Computed values

1. GaAs (111)A (clean, 2x2 reconstruction), neutral Se atom on As's site, 1.66 nm² supercell: r2SCAN+rVV10 mean length of the Se atom's bonds to the host (in the second atomic layer (a threefold site)) 2.48 Å, average Se–host bond length in the fourth layer 2.56 Å, average bond length between a Se atom in the sixth atomic layer and its host neighbors 2.54 Å